Calculated properties

compound	space group	case	method	remark	result
SiSO	I212121	-	RPA@r2SCAN	doubtful: the cell and its end members may not have kept one structure	mixing energy relative to SiS2 and SiO2 in the I-42d structure 101.2 meV per atom
ScPt2Si	Cmcm	(010) slab, thickness t = 9.8 Å	vdW-DF-cx	-	electronic density of states near the Fermi level (within about 0.2 eV) 0.330 states/eV per atom
Ru2Co3Ni	Pm	neutral B interstitial, 36-atom cell	PBEsol	-	electronic density of states near the Fermi level (within about 0.4 eV) 1.251 states/eV per atom; spin polarisation near the Fermi level -10.04 %; total spin magnetic moment of the cell 24.27 μ_B; maximum atom-resolved spin moment 1.680 μ_B
Heusler TiCo2Al	Fm-3m	Pt substituting for Ti, 1 in 8	PBEsol	-	electronic density of states near the Fermi level (within about 0.4 eV) 0.656 states/eV per atom; spin polarisation near the Fermi level 18.38 %; maximum atom-resolved spin moment 0.637 μ_B
Pt5Sn	Cmmm	-	PET-OMAD-S (machine-learned potential)	-	volume per atom 15.7 A^3/atom
ScPd5Te	P4/mmm	neutral interstitial C, vs. pure elements, 28 atoms/cell	r2SCAN+rVV10	doubtful: it includes the strain energy of another functional's geometry	ΔE_f 2.87 eV
Ba4Ag2N	P21/m	-	PBEsol	-	volume per atom 37.2 A^3/atom
Ti2W5C3N4	P3m1	N-site P (site 2 of 4), 8.33% P doping	r²SCAN	-	unit cell dimension a 2.915 Å; unit-cell edge length c 19.88 Å; ⟨d⟩ from the doped site to its 6 NNs 2.327 Å; relative change in volume per atom 2.213 %
Rb2LiAlF6	P-3m1	(11-20) slab, thickness t = 5.9 Å	r²SCAN	-	E_vac − E_VBM 7.59 eV
hcp elemental barium	P63/mmc	(0001) slab, thickness t = 10.7 Å	r²SCAN	doubtful	mean nearest-neighbour distance 4.450 Å; closest atom–atom distance 4.450 Å
Au4CuGa	Cmmm	-	vdW-DF-C09	doubtful: it includes the strain energy of another functional's geometry	enthalpy of formation -0.09 eV atom⁻¹
Cr2MnZnF8	C2/m	-	HISS	not the ground state	maximum atom-resolved spin moment 4.437 μ_B
YCu4AlGa	I-4m2	-	PBEsol	-	electronic density of states near the Fermi level (within about 0.4 eV) 0.346 states/eV per atom; mixing energy relative to YCu4Al2 and YCu4Ga2 in the I4/mmm structure -6.253 meV per atom
Zr5NiZn4	P4/mmm	-	HSE06	doubtful: it includes the strain energy of another functional's geometry	enthalpy of formation -0.27 eV atom⁻¹
Y5Rh2Ag	Fmmm	Ag-site Cu, 1 out of 4	PBEsol	-	substitution energy 0.54 eV
Au8In	C2/m	-	PET-MAD-S 1.6 (machine-learned potential)	-	volume per atom 18.2 A^3/atom